Within r2SCAN, ZnCdS2 (I-42d, No. 122) is found to have a static dielectric constant κ of 9.
Within r2SCAN, Cd2SnS2Te (P3m1, No. 156) is found to have a hole effective mass (harmonic mean over directions) of 0.344 m0.